DFT results

## MgRhZn (space group I4mm)
PBEsol results
density of states within about 0.4 eV of the Fermi level: 0.293 states/eV per atom

## LaY₅As₆ (space group C2/m)
r2SCAN+SOC results
density of states within about 0.4 eV of the Fermi level: 0.085 states/eV per atom

## Ca₂HgBr₆ (space group C2/m), sheet, 4 layers
TASK results
electron affinity: 4.66 eV

## Ti₂CrAg (space group P4/mmm), (110) slab, 4.3 Å film
r²SCAN results
mean distance to the nearest neighbour: 2.477 Å
distance between the film's outermost nuclei: 2.110 Å
shortest distance between two atoms: 2.364 Å